First-principles data

formula & symmetry & theory & result \\
\hline
Sb2O5 & C2/c & DD-r2SCANH with spin-orbit coupling & DD-r²SCANH E_g(min. direct) − E_g(fundamental) 0.03 eV \\
KFePO4 & P-1 & r2SCAN+U & theoretical direct band gap 3.11 eV \\
K2AgAuO4 & Immm & r2SCAN, of the electrons alone & optical refractive index 1.921; n_max − n_min 0.821 \\
FeIrO3 & R3c & DFT (r2SCAN) & mean atomic volume 10.5 Å3/atom \\